Computed values

compound, symmetry, case, functional, calculated electronic band gap [eV]
IrRh3(1 0 0) surface, I4/mmm, t_film = 7.6 Å, HSE, 0.0
CsY2TlSe4(11-20) surface, P-6m2, t_film = 8.3 Å, HSEsol, 2.8